At the mTASK level, Al4SeSi4Te3 [Pm] shows a harmonic mean of the directional hole effective masses of 0.474 m₀.